Calculated properties

With GGA-PBE, we obtain for GeF2 [P4_2/mnm, #136] (remark: doubtful: it includes the strain energy of another functional's geometry) a total energy with respect to the Pnma structure of 94.63 meV per atom.

With MACE-MPA-0 (machine-learned potential), we obtain for PtGe [P6_3/mmc, #194] a total energy with respect to the Pnma structure of 30.84 meV per atom.

Calculations on rock-salt SnS [Fm-3m] with LDA (VWN) (remark: doubtful: it includes the strain energy of another functional's geometry) yield a total energy with respect to the Pnma structure of 25.58 meV per atom.

With MS2, we obtain for MnAs [P63/mmc] (started as P63/mmc) (remark: doubtful: it includes the strain energy of another functional's geometry) a total energy with respect to the Pnma structure of 10.20 meV per atom.

Calculations on Mg2SiO4 [Pbam, #55] with rigid-ion Morse (force field) yield a total energy with respect to the Pnma structure of 118.7 meV per atom.

With PET-OMat-S (machine-learned potential), we obtain for GaTh [Pm-3m, #221] a total energy with respect to the Pnma structure of 166.2 meV per atom.

Calculations on PtSi [P6_3mc, #186] with LDA (remark: doubtful: it includes the strain energy of another functional's geometry) yield a total energy with respect to the Pnma structure of 372.5 meV per atom.

Calculations on GeS [Cmcm, #63] with MS2 (remark: doubtful: it includes the strain energy of another functional's geometry) yield a total energy with respect to the Pnma structure of 48.37 meV per atom.

With r²SCAN, we obtain for IrSi [Pm-3m, #221] (remark: doubtful: it includes the strain energy of another functional's geometry) a total energy with respect to the Pnma structure of 521.2 meV per atom.

With AM05, we obtain for cubic ZrPbO3 [Pm-3m, #221] (remark: doubtful: it includes the strain energy of another functional's geometry) a total energy with respect to the Pnma structure of 36.64 meV per atom.

With GGA-PBEsol, we obtain for cubic BiF3 (Fm-3m starting geometry) a total energy with respect to the Pnma structure of 223.7 meV per atom.

Calculations on BaCl2 [P-3m1, #164] with PET-MAD-S 1.6+D3(BJ) (machine-learned potential) yield a total energy with respect to the Pnma structure of 167.4 meV per atom.

Calculations on boehmite (HAlO2) [Cmc2_1, #36] with revPBE (remark: doubtful: it includes the strain energy of another functional's geometry) yield a total energy with respect to the Pnma structure of -15.84 meV per atom.

Calculations on Al2SiO5 [Cmcm, #63] with r²SCAN yield a total energy with respect to the Pnma structure of 105.1 meV per atom.

Calculations on cubic SnSrO3 with SevenNet-l3i5 (machine-learned potential) yield a total energy with respect to the Pnma structure of 46.83 meV per atom.

With LDA, we obtain for GeSe [P6_3mc, #186] a total energy with respect to the Pnma structure of 155.9 meV per atom.

Calculations on ThSi [Pm-3m, #221] with MACE-MPA-0 (machine-learned potential) yield a total energy with respect to the Pnma structure of 277.6 meV per atom.

Calculations on PdGe [F-43m, #216] with PW91 (remark: doubtful: it includes the strain energy of another functional's geometry) yield a total energy with respect to the Pnma structure of 416.1 meV per atom.

With r²SCAN, we obtain for CaH2 [P4_2/mnm, #136] (remark: doubtful: it includes the strain energy of another functional's geometry) a total energy with respect to the Pnma structure of 121.9 meV per atom.

With LDA, we obtain for NaSbO3 [P4/mbm, #127] (remark: doubtful: it includes the strain energy of another functional's geometry) a total energy with respect to the Pnma structure of 34.15 meV per atom.

With AM05, we obtain for BaCO3 [C2/m, #12] (remark: doubtful: it includes the strain energy of another functional's geometry) a total energy with respect to the Pnma structure of 28.06 meV per atom.

Calculations on CaCO3 [Ama2] with GGA-PBEsol yield a total energy with respect to the Pnma structure of 31.68 meV per atom.

With GGA-PBE, we obtain for TiO2(B) [C2/m, #12] a total energy with respect to the Pnma structure of -17.14 meV per atom.

With MACE-MPA-0 (machine-learned potential), we obtain for AgTe [F-43m, #216] a total energy with respect to the Pnma structure of 108.1 meV per atom.